Ni in place of one Co atom in the top plane of the ferromagnetic Co(0001) surface; rev-vdW-DF2; z(Ni) − z(top atoms of clean surface) 0.04 Å; Ni off-centering distance 0.04 Å; shortest Ni–Co distance 2.44 Å; Ni Bader charge -0.15 e; change in the slab's magnetic moment -0.9 μB; maximal displacement magnitude among host atoms 0.01 Å
gaseous Hf(SH)⁺, singlet, cation of: (sulfanyl)hafnium; r2SCAN-D4//ωB97X-D3(BJ); relative electronic energy of the triplet (singlet = 0) 0.11 eV
hexagonal gallium nitride, substitutional Cr impurity at the Ga site (CrGa), charge 0, spin 3/2, about C1 symmetry, nucleus: Ga with 4 N at 1.94 to 1.96 Å, 3.21 Å from the atom with the most spin; DD-PBE0 on HSE06 geometries (remark: the isotropic part lacks core polarization); A_iso(⁶⁹Ga) 18.2 MHz; anisotropic part (A∥ − a_iso)/2 of the ⁶⁹Ga hyperfine interaction 1.05 MHz
gaseous ZnEt(nBu), name: butyl(ethyl)zinc; ωB97M-V without VV10//ωB97X-D3(BJ) (remark: not checked against measurements); rotationally averaged electronic polarisability in the static limit 15.2 Å^3
gaseous Ti(OMe)2, name: dimethoxotitanium; ωB97X-D3(BJ); Ti Hirshfeld charge 0.50 e; Hirshfeld charge per OMe ligand -0.25 e; unpaired spin population on titanium from Hirshfeld analysis 1.96; spin population on each methoxido ligand from Hirshfeld analysis 0.02
amorphous HfO2 network, reaction Hf-O + H2 → Hf-H + H-O of one molecule with one Hf-O bond, a single typical 2.2 Å bond between the attacked Hf (bound to 8 O) and the leaving O (bound to 3 Hf, angles to the bond 103° and 144°); rev-vdW-DF2 on r2SCAN+rVV10 geometries (remark: not checked against measurements; a learned potential made the glass; the search is unsure in glasses with a metal); energy of the molecular precursor state relative to the gas-phase molecule plus the empty glass 0.44 eV
clean TiN (100) facet, HfCl4 adsorbed on a full inhibitor layer of bis(dimethylamino)dimethylsilane (bound by SiMe2(NMe2)2 → SiC4H12N* + C2H6N*; 1.1 per nm²), 1.78 nm² of surface per supercell; r2SCAN+rVV10 (remark: not checked against measurements; its electronic state is in doubt); molecular ΔE_ads (negative for binding) -3.01 eV
aqueous cleavage of the Si-O bond of Si(OSi(OH)3)(OH)2-OSi(OH)3 (a cluster model of SiO2) by acid hydrolysis with H3O⁺, 3 added explicit waters, c(etchant) = 1 mol/L, along the associative path; LC-ωPBE-D3(BJ)/SMD//B3LYP-D4 (remark: this method missed its lab check; the change with temperature is unreliable; probably too high, as the hydronium must stay beside the bond); decadic logarithm of the Eyring–Polanyi rate per bond in s⁻¹ at 80 °C with etchant at 1 mol dm⁻³ -1.5; decadic logarithm of the Eyring–Polanyi rate per bond in s⁻¹ at 160 °C with etchant at 1 mol dm⁻³ -0.8
interstitial oxygen in amorphous InGaZnO4, incorporated as peroxide when the defect charge is 0, one O forming bonds of 1.95 and 2.16 Å to Ga, the other of 1.99 Å to Zn and 2.03 Å to Ga, Fermi level at the CB minimum, chemical potential set by ½O2; HISS (remark: a learned potential made the glass; not checked against measurements, and a related check on crystals missed; one site in one model); defect formation energy, q = 0 0.36 eV
Y-for-Hf substitution at the (110)-plane 180° ferroelectric domain wall in o-phase (Pca2_1) HfO2, with the tetragonal pattern reversed and the polar layers in register, charge -1, defect at (0, 0, 0) of the non-polar parent's cell, one defect per 73 Å² of wall, wall moving with oxygen crossing the cation plane; PBEsol on r2SCAN+rVV10 geometries (remark: not checked against measurements; depends on the cell's width; uncorrected for its images' field, which can attract the wall); E_a for domain-wall motion past the defect (overall, easy direction) 0.334 eV; highest overall energy barrier for domain-wall motion past the defect in the harder direction 0.379 eV
bond scission in Si3H8* yielding SiH3SiHSiH3* + H* on Si-terminated TiSi(210) (axes chosen so that b < c < a); harmonic transition-state theory on rev-vdW-DF2 (remark: this method missed its lab check on barriers; an adsorbate has partly split; it probably has a faster way to split); log10(k_f/s⁻¹) at 200 °C 8.9; log10(k_f/s⁻¹) at 300 °C 9.6; log10(k_f/s⁻¹) at 400 °C 10.2
the fourth transition state in the aqueous cleavage of the Si-N bond of Si(NH2)F2-N(SiH3)2 (a cluster model of silicon nitride) by HF, 3 further explicit waters, etchant at 1 mol/L, associative path; at this point: Si-N breaks; B3LYP-D4/C-PCM; Si–N_LG distance (LG: leaving group) 2.613 Å; magnitude of the imaginary frequency ν‡ 73 cm^-1